Calculated properties

interstitial-site O at the 77° asymmetric boundary joining (9 -5 -4 -3) and (-3 8 -5 -7) grain surfaces in Ru (hcp), MLFF-screened site, rank 110 out of 116 counting from the most stable, areal solute concentration 1.09 atoms/nm² by r2SCAN meta-GGA => minimum O–Ru separation 1.89 Å, Q$_{Bader}$ of solute O -0.97 e, Voronoi polyhedron volume of the O impurity 9.9 Å³